Calculated properties

Q: What does r²SCAN-D4//ωB97X-D3(BJ) give for the unimolecular gas-phase decomposition of AlF(NH$_{2}$) to AlF + NH$_{2}$ (remark: not checked against measurements)?
A: The ΔE$_{diss}$(0 K) is 2.52 eV.

Q: What does CCSD(T)//ωB97X-D3(BJ) give for the unimolecular decomposition of IrF$_{5}$(g) to IrF$_{4}$(g) and F(g) (remark: not checked against measurements; includes a large, rough spin-orbit shift)?
A: The ΔE$_{diss}$(0 K) is 1.85 eV.

Q: What does B2GP-PLYP-D3(BJ)//ωB97X-D3(BJ) give for the gas-phase dissociation PH2(OSiMe3) → PH2 + OSiMe3 (remark: not checked against measurements)?
A: The ΔE$_{diss}$(0 K) is 3.97 eV.

Q: What does PBE0-D3(BJ)//ωB97X-D3(BJ) give for the gas-phase dissociation iPrNH2 → CH3CH(CH2)NH2 + H (parent molecule: isopropylamine) (remark: not checked against measurements)?
A: The ΔE$_{diss}$(0 K) is 4.18 eV.

Q: What does r²SCAN-D4//ωB97X-D3(BJ) give for the unimolecular gas-phase decomposition of SnH$_{2}$(CF$_{3}$) to SnH$_{2}$ + CF$_{3}$ (remark: not checked against measurements)?
A: The ΔE$_{diss}$(0 K) is 1.65 eV.

Q: What does ωB97M-V//ωB97X-D3(BJ) give for the gas-phase dissociation AsCl2(NHMe) → AsCl(NHMe) + Cl (remark: not checked against measurements)?
A: The ΔE$_{diss}$(0 K) is 3.34 eV.

Q: What does PBE0-D3(BJ)//ωB97X-D3(BJ) give for the gas-phase dissociation AlH(NMe2) → AlH + NMe2 (remark: not checked against measurements)?
A: The ΔE$_{diss}$(0 K) is 2.52 eV.

Q: What does CCSD(T)//ωB97X-D3(BJ) give for the gas-phase dissociation Te(SiMe3) → Te + SiMe3 (remark: not checked against measurements)?
A: The ΔE$_{diss}$(0 K) is 2.84 eV.

Task: estimate the PBE0-D3(BJ)//ωB97X-D3(BJ) result for the gas-phase atomization of AsF to As + F (remark: not checked against measurements).
Answer: ΔE$_{diss}$(0 K) 4.16 eV

Task: estimate the CCSD(T)//ωB97X-D3(BJ) result for the gas-phase dissociation EtSH → CH3CHSH + H (parent molecule: ethanethiol) (remark: not checked against measurements).
Answer: ΔE$_{diss}$(0 K) 3.97 eV

Task: estimate the ωB97M-V//ωB97X-D3(BJ) result for the gas-phase dissociation TaH2F → TaHF + H (remark: not checked against measurements; a ground state's spin is unsure).
Answer: ΔE$_{diss}$(0 K) 3.36 eV

Q: What does CCSD(T)//ωB97X-D3(BJ) give for the gas-phase dissociation SiMe2(NH2) → SiMe(NH2) + CH3 (remark: not checked against measurements)?
A: The ΔE$_{diss}$(0 K) is 2.03 eV.

Q: What does B2GP-PLYP-D3(BJ)//ωB97X-D3(BJ) give for the gas-phase dissociation CH2NMe2 → CH3N(CH)CH3 + H (parent molecule: dimethylaminomethyl radical) (remark: not checked against measurements)?
A: The ΔE$_{diss}$(0 K) is 3.01 eV.

Q: What does ωB97M-V//ωB97X-D3(BJ) give for the unimolecular decomposition of GaH(OH)(g) to Ga(OH)(g) and H(g) (remark: not checked against measurements)?
A: The ΔE$_{diss}$(0 K) is 0.99 eV.

Task: estimate the ωB97M-V//ωB97X-D3(BJ) result for the gas-phase dissociation GaMeF2 → GaMeF + F (remark: not checked against measurements).
Answer: ΔE$_{diss}$(0 K) 5.46 eV

Task: estimate the CCSD(T)//ωB97X-D3(BJ) result for the gas-phase dissociation AsMe2(iPr) → AsMe2 + iPr (remark: not checked against measurements).
Answer: ΔE$_{diss}$(0 K) 2.59 eV

Q: What does PBE0-D3(BJ)//ωB97X-D3(BJ) give for the gas-phase dissociation RhOF → RhO + F (remark: not checked against measurements)?
A: The ΔE$_{diss}$(0 K) is 4.00 eV.

Task: estimate the ωB97M-V//ωB97X-D3(BJ) result for the gas-phase dissociation NiCl2(thf) → NiCl(thf) + Cl (thf: tetrahydrofuran) (remark: not checked against measurements).
Answer: ΔE$_{diss}$(0 K) 3.37 eV

Q: What does ωB97M-V//ωB97X-D3(BJ) give for the unimolecular gas-phase decomposition of Mo(C$_{6}$H$_{6}$)(CO)$_{3}$ to Mo(C$_{6}$H$_{6}$)(CO)$_{2}$ + CO (remark: not checked against measurements)?
A: The ΔE$_{diss}$(0 K) is 2.05 eV.

Task: estimate the r²SCAN-D4//ωB97X-D3(BJ) result for the gas-phase dissociation ZnMe(CH2SiMe3) → ZnMe + CH2SiMe3 (remark: not checked against measurements).
Answer: ΔE$_{diss}$(0 K) 2.99 eV

Q: What does r²SCAN-D4//ωB97X-D3(BJ) give for the unimolecular decomposition of MoSF$_{4}$(g) to MoF$_{4}$(g) and S(g) (remark: not checked against measurements)?
A: The ΔE$_{diss}$(0 K) is 4.25 eV.

Task: estimate the r²SCAN-D4//ωB97X-D3(BJ) result for the unimolecular decomposition of AsHI(g) to AsH(g) and I(g) (remark: not checked against measurements).
Answer: ΔE$_{diss}$(0 K) 2.15 eV

Q: What does CCSD(T)//ωB97X-D3(BJ) give for the gas-phase dissociation B(allyl)Me2 → BMe2 + allyl (remark: not checked against measurements)?
A: The ΔE$_{diss}$(0 K) is 3.76 eV.

Task: estimate the ωB97M-V//ωB97X-D3(BJ) result for the gas-phase dissociation AlMeI → AlMe + I (remark: not checked against measurements).
Answer: ΔE$_{diss}$(0 K) 1.97 eV